Calculated properties

crystal	space group	system	theory	remark	result
single Ni impurity in OSG (SiCOH) with a CH3/Si ratio of 1	-	charge 0, mean over cells' lowest sites	r2SCAN+rVV10 on r2SCAN geometries	not checked against measurements; the glass is a bond-switching model	solution energy with bulk nickel as the reference state 2.82 eV; E_sol vs. isolated Ni atom -2.03 eV
c-Si	-	defect pair of a substitutional selenium atom and a substitutional gold atom (SeSi–AuSi), charge +1, spin 1, about C3v symmetry, nucleus: Si with 4 Si at 2.33 to 2.36 Å, 3.74 Å from the atom with the most spin, mean of 3 alike	DFT-HSE06	the ground state is unsure	Voronoi atomic spin population ρ 0.007 electrons; local s-channel spin population (PAW-sphere projection) -0.001 electrons; PAW-sphere p spin population of the atom -0.001 electrons; d-orbital spin population in the atom's PAW sphere 0.002 electrons
thermal ALD of Ru on Ru(0001) from Ru(cymene)(tmm), then HCOOH	-	doses: 10 Pa for 2 s then 100 Pa for 10 s, with 5 s purges, cymene: p-cymene, tmm: trimethylenemethane	a mean-field microkinetic model on rev-vdW-DF2 (worse than guessing on published processes)	this model missed its lab check; the model has no sink for the precursor's carbon, so any that stays limits growth; no growth of Ru, with solid C favoured; that may be false, as this functional puts deposition too far uphill	net growth per cycle (GPC) of Ru at 300 °C 0.042 atoms/nm²
C-type Sc2O3	-	erbium at the scandium position (ErSc), on the 24d site with 6 O neighbours at a mean 2.12 Å, with the pure elements as reservoirs	r2SCAN with HSE06 band edges	the guest's 4f shell is frozen; not checked against measurements	E_form (E_F at midgap) 0.38 eV; favoured charge state with the Fermi energy at the middle of the band gap 0.00 e
hydroxylated α-cristobalite SiO2(101) (single silanols, 4.9 OH/nm²)	-	band of the torsion of OH bonded to Si (one mode per cell) at the reacting site before the step Hf-O-H* + SiCl4 → Hf-O-SiCl3* + HCl (earlier: HfCl4 binds at O-H and loses Cl as HCl, then H2O replaces the grafted group's Cl with OH, releasing HCl (three times)), 1.6 nm² cell	r2SCAN+rVV10	such values missed their lab check in r2SCAN+rVV10	vibrational frequency in the harmonic approximation 813 cm^-1
cubic CdTe	-	molybdenum at the cadmium position (MoCd), net spin 2 μB at charge +2 and 3 μB at charge +1	DFT-r2SCAN	such values missed their lab check	relaxation energy in charge state +2, from the equilibrium geometry of charge state +1 0.31 eV; Huang–Rhys factor in charge state +2, starting from the geometry of charge state +1 37; effective mode energy in charge state +2, one-dimensional +2/+1 configuration coordinate 8 meV; relaxation energy in charge state +1, from the equilibrium geometry of charge state +2 0.30 eV; Huang–Rhys factor in charge state +1, starting from the geometry of charge state +2 35; effective mode energy in charge state +1, one-dimensional +2/+1 configuration coordinate 8 meV
unsupported 6-cation-layer slab model of the rutile (P42/mnm) TiO2 (110) surface	-	2×1 cell, bare, doped with 1 N for O and 1 F for O per 38 Å² cell, dopants in the second cation layer	r2SCAN on r2SCAN+rVV10 geometries	not checked against measurements	ΔE_sol for host + HF + NH3 → N-doped host + H2O 1.601 eV per N; change in E_vac(dopant side) − E_vac(far side) due to doping 0.00 eV
amorphous SiO2 layer between (0001)-oriented ruthenium electrodes with an additional 1.1 oxygen atoms per square nanometre	-	added N atom (bonded to 2 Si at 1.65 Å with an angle of 135°; 4.4 Å into the amorphous SiO2 from the electrode's outer plane) at N on O's site (4.4 Å into the amorphous SiO2 from the electrode's outer plane) in a stack	r2SCAN ΔSCF	atoms' shifts narrowly missed their lab check; one small model of the interface; the oxide's binding energies are probably too high	N 1s CEBE (zero at E_F, scale calibrated to one measured line) 394.24 eV
bulk diffusion of Mg in Rh	-	-	DFT-r2SCAN	this method missed its lab check	ΔE_sub of Mg relative to the most stable Mg state there 0.00 eV; energy of the Mg_Rh–V_Rh pair relative to the most stable Mg state there 1.74 eV
surfaceward diffusion of O at C49-TiSi2(021) (Si termination)	-	axes a < c < b, 1.2 O atoms/nm², from its most stable site 2.37 to 4.73 Å deep to that up to 2.37 Å deep	r2SCAN+rVV10 on rescaled rev-vdW-DF2 geometries	not checked against measurements; the real surface would probably be partly covered by its own adatoms	overall energy barrier without zero-point correction 0.46 eV
reaction Si3H8* → SiH3SiH2SiH2* + H* on Ni-terminated δ-Ni2Si(100) (axes b < a < c) precovered with 13.4 Si per nm²	-	1.05 nm² cell	RPBE//rev-vdW-DF2	the surface itself rearranges; the reactant is unbound in this method, so this means little	forward barrier E_a,fwd, referenced to the adsorbed reactant 0.64 eV
4H-SiC	P63mc	defect pair of a fluorine interstitial and magnesium at the silicon position (F(i)–Mg(Si)), 4H polytype, charge +1, C1 but nearly Cs symmetry, atom: the defect's F, with 1 C and 1 Mg as neighbours	DFT-r2SCAN	the ground state's spin is unsure	Einstein frequency along the stiffest axis (all other atoms fixed) 756 cm^-1; middle principal Einstein frequency of the atom with the rest of the lattice held fixed 219 cm^-1; single-atom vibrational frequency in the softest direction with all other atoms frozen 160 cm^-1
monoclinic HfO2	P21/c	Ca on Hf's site next to Ti on Hf's site, charge -1, spin 1/2, about C1 symmetry, nucleus: O with 3 Hf at 2.05 to 2.13 Å, 2.73 Å from the atom with the most spin	DFT-HSE06	this charge is never the stable one	¹⁷O principal hyperfine coupling constant (smallest in magnitude) -0.45 MHz; intermediate-magnitude principal value of the ¹⁷O hyperfine tensor -0.58 MHz; ¹⁷O principal hyperfine coupling constant (largest in magnitude) -11.3 MHz; core-polarization contribution to the ¹⁷O isotropic hyperfine coupling constant 2.79 MHz
OH-terminated a-Al2O3 (rearranged) after substitution of Cl for 0.9 OH per nm²	-	1.11 nm² cell	r2SCAN+rVV10	a rebuilt layer, which a real surface needn't reach; one patch of a glass that a learned potential made	conduction band edge of the slab's upper half on the absolute (vacuum) scale -2.25 eV
the gas-phase oxidative addition Rh(C2H4)(acac) + N2H4 → Rh(C2H4)(acac)(NH2)2	-	acac: acetylacetonate	r2SCAN-D4//ωB97X-D3(BJ)	the same calculation in ωB97M-V missed its lab check on activation energies; spin-contaminated	enthalpy of activation at 298 K (singlet pathway, from separated reactants) -9.8 kJ/mol
amorphous HfO2 sandwiched between TaN(001) electrodes with 4.8 additional O atoms/nm²	-	interstitial O (3.2 Å into the electrode from the electrode's outer plane; nearest its centre are O at 0.0 Å, Ta at 2.0 Å and Ta at 2.0 Å) in a stack	PBEsol on r2SCAN geometries	atoms' shifts narrowly missed their lab check; one small model of the interface; the stack has a lower, rebuilt form; includes a wider rearrangement of the stack	initial-state Ta 4f XPS shift produced by the defect at a single atomic site 3.6 Å from its center -0.02 eV
amorphous In-Ga-Zn-O (In:Ga:Zn = 1:4:1)	-	Ga atom (neighbours O at 1.81, 1.86, 1.86 and 1.88 Å; nearest metal Ga at 3.00 Å; 4.4 Å from the defect) at an O vacancy (charge +1; the missing O was bonded to 2 Ga and 1 Zn; nearest metals Ga at 1.7 Å, Ga at 2.5 Å, Zn at 2.6 Å, Ga at 2.9 Å and Ga at 3.5 Å)	DFT-r2SCAN	not checked against measurements; a learned potential made the glass; it may ionize in a larger cell; this method's Ga and In couplings were 30 to 70% too small in two measured radicals; the isotropic part lacks core polarization; this form is never the stable one in HSE06	A_iso(⁶⁹Ga) 199 MHz; smallest-magnitude principal component of the ⁶⁹Ga HFC tensor 194 MHz; ⁶⁹Ga hyperfine principal value (intermediate in magnitude) 194 MHz; gallium-69 principal hyperfine parameter A of largest magnitude 208 MHz
InN (space group P6_3mc) doped with 8.9×10²⁰ cm⁻³ of Sn replacing 2.78% of the In atoms	-	periodic array of neutral dopants, at the undoped r2SCAN lattice	DFT-r2SCAN	not checked against measurements	spin-orbit-induced change in the band-filling energy E_F − E_c of the undoped host at equivalent rigid-band electron doping -0.002 eV
nitrided Si(001)/SiO2 stack	-	O atom (bonded to 2 Si at 1.59 to 1.60 Å with an angle of 168°; 4.0 Å from the defect's centre; 2.9 Å into the amorphous SiO2 from the interface) at a Si dangling bond (backed by three Si, a model of the Pb1 centre) with added F (charge 0; at the interface) in a stack	r2SCAN ΔSCF on HSE06 geometries	atoms' shifts narrowly missed their lab check; one small model of the interface	change in the same atom's O 1s binding energy on introducing the defect -0.07 eV
Zr-doped Mo(100) (one substitutional dopant, site 4.6 Å below the surface)	-	-	rev-vdW-DF2	-	height of Zr relative to the top atomic plane of the clean surface -4.57 Å; off-centre displacement of the zirconium atom 0.03 Å; Zr–Mo nearest-neighbour distance 2.76 Å; QTAIM charge of Zr 1.03 e; maximum host-atom displacement 0.06 Å
elementary step CN_ads → C_ads + N_ads at the Al-terminated NiAl(100) surface	-	-	r2SCAN+rVV10//rev-vdW-DF2	the same calculation in rev-vdW-DF2 missed its lab check	forward barrier E_a,fwd, referenced to the adsorbed reactant 1.72 eV
the first transition state in the aqueous cleavage of the Si-O bond of SiF3-OSi(OH)3 (a cluster model of SiO2) by F⁻	-	6 further explicit waters, etchant at 1 mol/L, associative path; at this point: Si-F forms	B3LYP-D4/C-PCM	-	length of the Si–O bond to the leaving group 1.580 Å; modulus of the imaginary frequency ω_i 67 cm^-1; r(Si–F, forming) 2.395 Å; entering group–reaction centre–leaving group angle 82 deg
reaction Si2H6* → 2 SiH3* on Ni/Si-terminated NiSi(111) precovered with 6.9 Cl per nm²	-	1.16 nm² cell	RPBE//rev-vdW-DF2	the surface itself rearranges; the layer rearranges into a higher form than its reference, and a lower one may exist; only an estimate, as no saddle converged; the reactant is unbound in this method, so this means little	forward barrier E_a,fwd, referenced to the adsorbed reactant 1.65 eV
Zr(N(CH3)2)2 adsorbed on Al-terminated D023-ZrAl3(110)	-	-	rev-vdW-DF2	this method missed its lab check	formation energy relative to Zr(s), CH4(g), NH3(g) and H2(g) 1.13 eV
bare Al(111) surface	-	N atom (bonded to 2 C and Zr; one of 2 alike) of intact adsorbed Zr(NMe2)4, coverage 0.91 per nm²	r2SCAN ΔSCF on r2SCAN+rVV10 geometries	its lab check passed, but had no case like this; the hole is probably overscreened in this small cell; a charge-transfer final state, so the main line may lie higher	binding energy of the N 1s photoemission line (zero at the Fermi level, calibrated using one measured line) 398.45 eV
surface reaction SiCl2I_ads → SiClI_ads + Cl_ads on Ti5Si3(0001), Si/Ti termination	-	-	RPBE//rev-vdW-DF2	not checked against measurements; the program warned about an electronic state	reaction energy relative to isolated adsorbed species, without coadsorbate interactions -1.28 eV
heavily doped InSb (F-43m) with 6.25% substitution of Sb by Si ([Si] = 9.0×10²⁰ cm⁻³)	-	periodic array of neutral dopants, at the undoped r2SCAN+rVV10 lattice, no spin-orbit coupling	DFT-r2SCAN	the same calculation in HSE06 missed its lab check	shift of the absorption onset to higher energy on adding as many holes to the rigid bands of the undoped host 0.615 eV; optical hole mass with E_F shifted rigidly in the undoped host bands to give the same hole count 0.400 m_e; bare plasma frequency ω_p of the pristine host under rigid-band p-type doping to the same carrier density 1.76 eV
a Ga vacancy near the interface of SiO2 on the polar faces of Al0.25Ga0.75N	-	0.8 Å into the Al0.25Ga0.75N from interface 1, the metal face, (0001), of Al0.25Ga0.75N against SiO2, at a site bonded to 3 N + 1 O, Fermi level at the VBM of Al0.25Ga0.75N, against α-Ga	HISS	one site in one model; the defect moves or rebonds away from this site; includes a wider rearrangement of the stack; not converged with the cell's size; a hybrid's energy for a metal is a doubtful reference; not checked against measurements	formation energy of the defect with charge q = +4 -0.64 eV; formation energy of the defect with charge q = +3 -0.47 eV
Ti2N	P42/mnm	sulfur interstitial (S(i)), most stable site, S takes a site of N and pushes that atom out, S next to 6 Ti, host N displaced off the lattice sites	DFT-r2SCAN	-	shortest S-Ti interatomic distance 2.23 Å; distance from S to the nearest ideal N lattice site (vacant) 0.03 Å
gas-phase reaction Ti(N(CH3)2)4 + SiH3NHSiH3 → Ti(N(SiH3)2)(N(CH3)2)3 + HN(CH3)2	-	second reactant: a molecular model of an imide bridge; surface modeled: silicon nitride	PBE0-D3(BJ)//ωB97X-D3(BJ)	not checked against measurements; one step's saddle wasn't found in DFT	TS enthalpy at 298 K relative to separated reactants (singlet pathway, step 2 of 2) 20.9 kJ/mol
GaSb	F-43m	Te on Sb's site at the Sb core of the 30° Shockley partial, Burgers vector 1/6⟨112⟩, line along ⟨110⟩, glide plane (111), core structure: glide set, with its core atoms paired along the line, one defect per 17.3 Å of line	dielectric-dependent r2SCAN hybrid on r2SCAN geometries	the same calculation in r2SCAN missed its lab check in Si; includes the potential of a charged line, which depends on the cell; an electronic state is unsure	defect–dislocation binding energy at midgap E_F, q = -1 at the core and q = +1 in the bulk, positive for attraction 0.45 eV
interstitial H near the interface of SiO2 on GaN(1-100)	-	2.9 Å into the amorphous SiO2 from interface 2, bonded to 1 O at charge +1, bonded to 2 Ga at charge -1	DFT-HSE06	one site in one model; one charge is only metastable; its depth differs with its charge; this method missed its lab check; includes rebonding	configuration-coordinate difference ΔQ between the +1 and -1 charge states 6.6 amu^½ Å